DFT results

According to r²SCAN, Pd2RhSe2 (space group Ibam) has a mean atomic volume of 17.1 Å³/atom.
According to r²SCAN, barium lanthanum technetium nitride (BaLaTcN4) (space group P2_1/m, No. 11) has a m*h,b of 4.3 m_e, a hole mass mh at 8 degrees from [101] of 6.7 m_e and a hole mass mh at 19 degrees from [10−1] of 12 m_e.
According to r²SCAN, lithium thulium zirconium sulfide (Li3Tm3ZrS8) (space group R-3m, No. 166) has a closest Zr–S contact distance of 2.58 Å, a closest Tm–S contact distance of 2.68 Å and a closest Li–S contact distance of 2.69 Å.
According to HSE, strontium yttrium plutonium oxide (SrYPuO6) (space group P-31c, No. 163) has a calculated smallest direct gap of 3.30 eV.
According to r²SCAN, the Y-Pt-Al compound Y3Pt3Al (space group Cmcm, No. 63) has a N(EF) of 0.50 per eV per atom.
According to r²SCAN, the 193Ir Mössbauer parameters of Mg-Zr-Ir-Pd compound MgZrIrPd (space group F-43m, No. 216) has a chemical isomer shift of Ir relative to iridium metal of 1.51 mm/s and a ΔEQ(Ir) of 0.00 mm/s.
At the r²SCAN level, La2Pt6Al (space group P-3m1) shows a mean atomic volume of 19.0 Å³/atom.
According to r²SCAN, the Sr-Ir-In compound Sr2Ir2In (space group C2/c, No. 15) has a number of electrons in occupied 5d states per Ir atom of 8.4, a mean energy of the filled iridium 5d states measured from the Fermi level of -1.98 eV, a number of electrons in occupied 5s states per In atom of 1.4, a mean energy of the filled indium 5s states measured from the Fermi level of -5.62 eV, a number of electrons in occupied 5p states per In atom of 2.4 and a mean energy of the filled indium 5p states measured from the Fermi level of -2.34 eV.
According to r²SCAN, the 193Ir Mössbauer parameters of Ca-Ir-Ga-Sn compound Ca2Ir4Ga3Sn (space group P-4m2, No. 115) has a mean isomer shift δ with respect to metallic iridium of 0.34 mm/s.
According to r²SCAN, lanthanum manganese tantalum nitride (La2MnTaN5) (space group Cmc2_1, No. 36) has a number of electrons in occupied 5d states per Ta atom of 2.7, a mean energy of the filled tantalum 5d states measured from the Fermi level of -4.72 eV, a number of electrons in occupied 2p states per N atom of 4.0 and a mean energy of the filled nitrogen 2p states measured from the Fermi level of -4.01 eV.
According to r²SCAN, the Y-Ag-Zn compound Y5AgZn4 (space group P4/mmm, No. 123) has a free-carrier plasma frequency of 3.58 eV, a root-mean-square Fermi velocity of 3.59 ×10⁵ m/s, a ρλ of 15.0 ×10⁻¹⁶ Ω m², a plasma frequency along the direction where it is lowest of 3.12 eV, a Drude plasma energy (maximum over directions) of 3.79 eV and a figure of merit ρλ along the optimal transport axis of 13.7 ×10⁻¹⁶ Ω m².
At the r²SCAN level, the Cr-Fe-Rh-Ga compound CrFeRh4Ga2 (space group P4/mmm, No. 123) shows a N(EF) of 0.24 per eV per atom.
According to r²SCAN+rVV10, C7H4S3 (space group C2/c, No. 15) has a bulk-to-shear modulus ratio of 2.43, a longitudinal sound velocity of 3.40 km/s, a vt of 1.75 km/s, a mean sound velocity vm of 1.96 km/s, a Debye temperature of 250 K and a minimum lattice thermal conductivity κ_min of 0.70 W/m·K.
At the r²SCAN level, the Y-Pd-Al compound YPd2Al (space group R-3m, No. 166) shows an abs. cross section per particle volume (small sphere in water, 400–700 nm) of 30 μm²/μm³ and an abs. cross section per particle volume (small sphere in water, 700–1350 nm) of 4.5 μm²/μm³.
At the r²SCAN level, LaIr2Si2N (space group I4/mmm, No. 139) shows a worst-axis ρ0λ of 17.9 ×10⁻¹⁶ Ω m².
According to r²SCAN, the Nb-Mn-Ni compound Nb2Mn3Ni (space group P6_3/mmc, No. 194) has a Bader partial charge averaged over Nb sites of 0.67 e, a Bader partial charge averaged over Mn sites of -0.14 e and a Bader partial charge averaged over Ni sites of -0.93 e.
According to r²SCAN, lanthanum rhodium zinc silicide (La3Rh2Zn2Si4) (space group Immm, No. 71) has a single-crystal elastic constant C44 of 75.1 GPa, a single-crystal elastic constant C55 of 82.5 GPa and a single-crystal elastic constant C66 of 87.4 GPa.
At the r²SCAN level, sodium nickel sulfide (Na2NiS2) (space group Cmc2_1, No. 36) shows a mean atomic volume of 18.6 Å³/atom.
At the r²SCAN level, CeBiNpN2 (space group I4mm) shows a Ce 5d partial density of states at the Fermi level per eV per Ce atom of 0.091, a Ce 4f partial density of states at the Fermi level per eV per Ce atom of 0.54, a Bi 6s partial density of states at the Fermi level per eV per Bi atom of 0.021, a Bi 6p partial density of states at the Fermi level per eV per Bi atom of 0.55, a Np 6d partial density of states at the Fermi level per eV per Np atom of 0.061 and a Np 5f partial density of states at the Fermi level per eV per Np atom of 0.55.
According to r²SCAN, β-LiErO2 has a single-crystal elastic constant C46 of -0.9 GPa.
According to r²SCAN shifted to the HSE06 gap, CaPb2PuO6 (space group P21/c) has a refractive index at 589 nm approximately along c* of 2.24, a refractive index nb at 589 nm of 2.36 and a 589 nm refractive index along an indicatrix axis inclined at 3° to a of 2.40.
At the r²SCAN+U level, MgMn2(PO4)2F2 (space group P1, No. 1) shows an electron effective mass of 4.80 m_e.
According to r²SCAN with spin–orbit coupling, rubidium magnesium chloride (Rb3Mg2Cl7) (space group I4/mmm, No. 139) has a valence-band spin-splitting energy of 0.00 meV, a linear-in-k valence-band spin-splitting parameter of 0.00 eV Å, a conduction-electron spin splitting of 0.00 meV and a spin-splitting coefficient αCB of 0.00 eV Å.
At the r²SCAN level, Hf2SnC (space group R3m) shows a Bader partial charge averaged over Hf sites of 1.60 e, a Bader partial charge averaged over Sn sites of -0.94 e and a Bader partial charge averaged over C sites of -2.26 e.